First-principles data

According to ωB97X-D3(BJ), the transition-state structure of the silylation Hf(N(CH3)2)4 + Si2H6 = Hf(N(CH3)2)3(SiH3) + SiH3N(CH3)2 in the gas phase (on the S = 0 spin surface) has a Hf-N distance (breaking bond) of 2.31 Å, a Hf-N Mayer bond order (breaking bond) of 0.41, a breaking Si-Si bond distance of 2.58 Å, a Si-Si Mayer bond order (breaking bond) of 0.61, a length of the forming Hf–Si bond of 2.91 Å and a MBO(Hf···Si) for the bond being formed of 0.41.